Calculated properties

[r2SCAN with half a core hole] amorphous oxide of In and Ga in the atomic ratio 3:1, O atom (neighbours In at 2.04 Å (which has 6 O), In at 2.07 Å (6 O), In at 2.12 Å (6 O)), quenched, defect-free, sample ID 3, 1 eV broadening applied, energy calibrant: measured ZnO peak (remark: such values missed their lab check; a learned potential made the glass): O K-edge absorption onset at a cross section of 0.25 Mb = 531.12 eV, E_centroid (O K-edge XAS, 528–548 eV) = 538.58 eV, O K-edge XAS peak position (1st of 3 peaks) = 533.7 eV, energy of the 2nd of 3 peaks in the O K-edge XANES = 537.6 eV, O K-edge absorption peak energy (3rd of 3 peaks) = 539.8 eV
[rev-vdW-DF2] iodine transfer from adsorbed SiIN(C(CH₃)(NCH₃))(CH₃) to the Co/Si-terminated CoSi(100) surface leaving adsorbed SiN(C(CH₃)(NCH₃))(CH₃) (remark: this method missed its lab check; an adsorbate has partly split; close to its periodic image, so may depend on the cell's size; the top lies below the separated reactants or products): energy barrier for the surface reaction from the adsorbed initial state = 0.08 eV
[PBEsol] Au3 Ge1 Sr1 in P4/nmm, r2SCAN-optimized geometry: resistivity–mean free path product for transport along a, constant-λ approximation = 15.4 ×10⁻¹⁶ Ω m², product of bulk resistivity and electron mean free path for current along c, with constant mean free path = 11.6 ×10⁻¹⁶ Ω m², resistivity × mean free path (constant MFP, based on direction-averaged conductivity) = 13.9 ×10⁻¹⁶ Ω m²
[HSE06] CuAu-ordered GaAlAs2 in P-4m2, B on Ga's site, an ordered alloy: only thermodynamically stable charge state = 0.00 e
[ωB97M-V/SMD//B3LYP-D4] first transition state in the aqueous cleavage of the Si-Si bond of Si(SiH3)(PH2)(OH)-SiH3 (a cluster model of silicon with phosphorus) by water, 3 further explicit waters, in pure water, associative path; at this point: Si-O forms and 2 H transfers: bond order (Wiberg) of the Si–Si linkage to the departing fragment = 0.93, q_IAO(central Si) = 0.89 e, IAO charge on the leaving Si = 0.32 e, Si-O Wiberg bond order (forming bond) = 0.55
[r2SCAN+rVV10] surface-hydroxylated α-Al₂O₃(0001) with bridge-bonded OH at an areal density of 15.3 nm⁻², band of the rock of CH3 bonded to N (mixed with the bend of OH bonded to two Al; the 2nd highest in wavenumber of 3 such; 2 modes per cell) at the reacting site after the step O-H* + SiMe2(NMe2)2 → O-SiMe2(NMe2)* + HNMe2, 1.4 nm² supercell (remark: not checked against measurements; the product may have lower forms): I_IR per cell (E ⊥ surface) = 2.6 km/mol
[r2SCAN+rVV10//rev-vdW-DF2] TaF4 adsorbed on Al-terminated Al3Ta(110) (remark: the same calculation in rev-vdW-DF2 missed its lab check): adsorption energy, with more negative values meaning stronger binding = -3.31 eV, formation energy w.r.t. Ta(s) + HF(g) + H₂(g) = -6.45 eV
[PBE0-D3(BJ)] gaseous Co(dmae)3, dmae: 2-dimethylaminoethoxo (remark: a ground state's spin is unsure): energy of the quintet relative to the triplet = -12.8 kJ/mol, broken-symmetry singlet–triplet energy difference, E(BS singlet) − E(triplet) = 26.1 kJ/mol
[HISS] a regular O atom near the interface of amorphous HfO2 on amorphous InGaZn4O7, 5.4 Å into the amorphous HfO2 from interface 1, total charge +1, reaction: O-H → H on another O, sought towards the channel's middle (remark: one path at one site in one model; the start is hardly a minimum; not checked against measurements): activation energy of the forward reaction = 0.05 eV, reaction energy, ΔE = -0.78 eV
[r2SCAN on r2SCAN+rVV10 geometries] clean monoclinic HfO₂(001) surface, reacted MeOH (split into CH3O (on Hf) and H (on O)), at a coverage of 0.95/nm² (remark: the surface is metastable, as it has a lower form; other products may be lower): ΔE_vac (adsorbate-covered minus adsorbate-free surface) = -0.20 eV
[rev-vdW-DF2//r2SCAN+rVV10] bare Cu(111), reaction B2H6 → H* + B2H5* (dissociative adsorption), 0.88 nm² cell (remark: not checked against measurements): binding energy before reaction (negative if bound) = -0.11 eV, reaction energy with the separated reactants as the zero of energy, to the product = -0.23 eV, E_rxn at the most stable site found (product vs. separated reactants) = -0.27 eV
[r2SCAN+rVV10] methyl-functionalized amorphous SiO₂ (model of SiOCH) with 2.8 Si-CH₃/nm² and 1.4 OH/nm², reaction [C2H3O2]* + Ru(tmm)(CO)3 → [C2H3O2]Ru(tmm)(CO)2* + CO (Ru(tmm)(CO)3 = tricarbonyl(trimethylenemethane)ruthenium) at a full inhibitor layer of acetic acid (bound by AcOH + OH* → C2H3O2* + H2O; 0.7 per nm²), 1.45 nm² surface unit cell (remark: an unconfirmed saddle; one patch of a glass that a learned potential made; the slab may have a lower form): Bader net atomic charge of the reacting O at the saddle point = -1.21 e, Bader net atomic charge of the reacting Ru at the saddle point = 0.89 e, Bader net atomic charge of the reacting C at the saddle point = 1.17 e
[LDA] Ti-doped t-HfO₂ (P42/nmc, 12.5% Ti on cation sites), epitaxially strained to the (001) plane of the polar phase at +2% biaxial strain, in its own lowest-energy orientation, single Hf₂₈Ti₄O₆₄ SQS (remark: not checked against measurements; the tetragonal cell is distorted, and is tetragonal only on average): calculated VBM–CBM gap (counting any defect levels) = 3.29 eV
[HSE06] ZrO₂ (polar orthorhombic, No. 29) doped with Ca and Ta on 3.12% and 6.25% of the cation sites respectively, 0 GPa, Zr₂₉Ta₂CaO₆₄ quasirandom supercell, single configuration, single domain, 1-axis on the long axis, 3-axis on the polarization vector as defined from cubic fluorite (remark: not checked against measurements): C11 = 337 GPa, C22 = 393 GPa, C33 = 386 GPa, C23 = 127 GPa, C13 = 96 GPa, C12 = 129 GPa
[optB88-vdW//rev-vdW-DF2] B–Cl bond cleavage in adsorbed BCl on Rh(211), leaving B* and Cl* (remark: the same calculation in rev-vdW-DF2 missed its lab check): energy barrier for the surface reaction from the adsorbed initial state = 0.31 eV
[PBEsol on rescaled r2SCAN geometries] Al1 Ir1 in Pm3̄m, unsupported (110) film with a thickness of 0.64 nm, made, thickness: 3 atomic layers, top-side adsorbate: ordered F at 7.9 atoms/nm², temperature: 300 K, transport direction: [11̄0] (remark: not checked against measurements): Sharvin conductance per unit width = 3.79 G₀/nm, Sharvin conductance per unit cross section G_Sh/A = 0.463 ×10¹⁵ S/m², per-area ballistic conductance ratio (G/A)/(G/A)_bulk = 1.44, relative conductivity σ/σ_bulk (constant-τ approximation, same τ for both) = 0.886, ballistic conductance relative to the clean film along the same crystal direction = 0.535
[r2SCAN-D4//ωB97X-D3(BJ)] the gas-phase dissociative electron attachment e⁻ + Co(iPr-amd) → Co⁻ + iPr-amd, iPr-amd: N,N'-diisopropylacetamidinato (remark: not checked against measurements): 0 K thermochemical limit for the reaction = 2.13 eV
[HSE06 ΔSCF on r2SCAN geometries] amorphous mixed oxide of indium, gallium and zinc in the atomic proportions 10:1:1, O atom (neighbours Zn at 2.02 Å (which has 5 O), In at 2.12 Å (5 O), In at 2.19 Å (6 O), In at 2.23 Å (6 O); 2.54 Å from the defect) at an O vacancy (charge 0; the missing O was bonded to 4 In; nearest metals In at 1.7 Å, In at 2.3 Å, In at 2.6 Å, In at 2.7 Å and Ga at 3.4 Å) (remark: not checked against measurements; a learned potential made the glass; it may ionize in a larger cell): O 1s core-level binding energy shift relative to the O average in the defect-free film = -0.38 eV
[PBEsol] Al3 V1 in I4/mmm, chemical (antisite) disorder, D0₂₂ long-range order S = 0.75, where S = 1 is the ordered compound and S = 0 the random solid solution (remark: run without spin, though such a defect may be magnetic): N(E_F) = 0.48 states/(eV atom), total energy per atom referenced to the perfect lattice = 0.111 eV atom⁻¹
[CCSD(T)//ωB97X-D3(BJ)] RuF(OH) + F channel of gas-phase RuF₂(OH) dissociation (remark: not checked against measurements): D_0 = 3.48 eV
[ωB97M-V/C-PCM//B3LYP-D4] the aqueous cleavage of the Ge-O bond of GeF3-OSiH3 (a cluster model of SiGe's oxide) by H3PO4, 3 further explicit waters, etchant at 1 mol/L, associative path (remark: this method missed its lab check; no saddle was found, so a constrained structure stands in for it): activation free energy ΔG‡ from the isolated reactants to TS1 at 25 °C (H transfer with formation of the Ge-O bond) = 40.5 kJ/mol
[rev-vdW-DF2] SiH₃Cl(ads) → SiH₃(ads) + Cl(ads) on TiSi₂(111) (C54 phase, Si termination, Si precoverage 8.8 nm⁻²), 1.36 nm² surface supercell (remark: this method missed its lab check on clean surfaces' barriers; the clean surface's value is doubtful): change in transition-state energy from the clean surface, with both energies relative to the gas = 0.34 eV
[PBE0-D3(BJ)//ωB97X-D3(BJ)] gas-phase dissociative ionization e⁻ + AlMe2(iPr) → AlMe(iPr) + CH3⁺ + 2 e⁻ (remark: not checked against measurements): 0 K thermochemical limit for the reaction = 13.35 eV
[r2SCAN] cubic diamond (C), substitutional lithium, ground-state structure at each charge state q (remark: the spin is unsure): acceptor ionization energy (-1/0) = 1.89 eV, pressure dependence of the (0/-1) level above E_V, d(E_T − E_V)/dP = -2 meV/GPa, pressure coefficient of the (0/-1) transition level relative to the conduction band, as depth below the CBM = 7 meV/GPa